Na2CaZrSi2O7F2 (P21/c), N on O's site, site 4e at 0.13 0.65 0.84 by r2SCAN with HSE06 band edges -> 0–0 transition energy for electron capture starting from charge state 0 4.24 eV, relaxation energy for electron capture in charge state 0 1.59 eV, mean phonon energy ħω for electron capture at q = 0 78 meV, lower bound on the electron–phonon coupling strength (Huang–Rhys S) for electron capture at defect charge 0 20.4, classical activation energy for non-radiative electron capture by a centre of charge 0 1.11 eV, PL peak position for radiative electron capture by the 0 charge state 2.65 eV
TeZn, interstitial Al (Alᵢ) diffusion, zinc-blende, q = +3 by HSE06 (remark: In r2SCAN a form with the displaced host atom further from the guest, or the host further rearranged, lies up to 0.5 eV below the lowest compact form; this method missed its lab check) -> 3D migration barrier 0.99 eV
tellurite (O₂Te), vacant O site (Va(O)), multiplicity 8, Wyckoff letter c, fractional position 0.21, 0.08, 0.67 by r2SCAN+rVV10 with HSE06 band edges (remark: further charges may be stable) -> 0–0 transition energy for hole capture starting from charge state +1 1.66 eV, lattice relaxation energy for hole capture by the +1 charge state 1.43 eV, mean phonon energy ħω for hole capture at q = +1 30 meV, lower-bound Huang-Rhys factor for capture of a hole by the defect with charge +1 47.6, classical barrier for nonradiative hole capture in charge state +1 0.01 eV
BiLa₃O₇(011) surface (Cmcm), O termination above 2 O by r2SCAN -> calculated electronic band gap of the surface 1.66 eV
anti-Ruddlesden-Popper Ca₄OSb₂ (I4/mmm), Fe replacing Ca (Fe(Ca)), multiplicity 4, Wyckoff letter c, fractional position 0, 0.5, 0 by r2SCAN+rVV10 with HSE06 band edges -> (-/0) thermodynamic transition level above the valence band edge 1.23 eV, (-/0) thermodynamic transition level below the conduction band edge 0.31 eV
SrLaMgTaO6 (Pc), Sr vacancy by r2SCAN with HSE06 band edges -> 0–0 transition energy for electron capture starting from charge state -1 4.34 eV, relaxation energy for electron capture in charge state -1 1.30 eV, mean phonon energy ħω for electron capture at q = -1 50 meV, lower bound on the electron–phonon coupling strength (Huang–Rhys S) for electron capture at defect charge -1 26.2, classical activation energy for non-radiative electron capture by a centre of charge -1 1.78 eV, PL peak position for radiative electron capture by the -1 charge state 3.04 eV
HgZnSe (37.1% Hg) (F-43m), randomly substituted solid solution by r2SCAN+rVV10 -> mean nearest-neighbour Hg–Se distance 2.64 Å, mean nearest-neighbour Zn–Se distance 2.45 Å
GaPt₅Ti(101) surface (P4/mmm), a half layer of Pt termination above Pt and Pt by r2SCAN -> surface energy per unit area 2.2 J/m^2
monoclinic HfO₂ (P2₁/c), Ta replacing Hf complexed with Zr replacing Hf (Ta(Hf)–Zr(Hf)) by PBE0 -> (0/+) thermodynamic transition level above the valence band edge 4.95 eV, (-/0) thermodynamic transition level above the valence band edge 5.56 eV
In₂Se₃ (Cc), H interstitial defect (Hᵢ) by HSE06 -> (0/+) thermodynamic transition level above the valence band edge 1.46 eV, (0/+) thermodynamic transition level below the conduction band edge 0.02 eV
BeMgS₂(102) surface (I-42d), S termination above Mg₂Be₂S₂, from the bulk band edges by HSE06 -> CBM depth below vacuum 2.9 eV
FeLa₃S₇Si(10-11) surface (P6₃), a half layer of S termination above LaS, from the bulk band edges by HSE06 -> CBM depth below vacuum 3.5 eV
F₇TcTl₃ (Cm) by r2SCAN+rVV10 -> total magnetic moment per atom 0.0 μB/atom
Li₂O₁₃Ti₆ (C2/m), Cl replacing O (Cl(O)), atomic position 4i: 0.16, 0, 0.9 by r2SCAN with HSE06 band edges (remark: further charges may be stable) -> (0/+) thermodynamic transition level above the valence band edge 3.88 eV, (0/+) thermodynamic transition level below the conduction band edge 0.75 eV
Au₂CuF₈(001) surface (P2₁/c), a half layer of Au₂F₆ termination above F by r2SCAN -> surface energy per unit area 0.2 J/m^2
FSeY (P2₁/m), interstitial Y (Yᵢ) by DD-RSH-CAM -> (-/0) thermodynamic transition level above the valence band edge 3.68 eV, (-/0) thermodynamic transition level below the conduction band edge 0.03 eV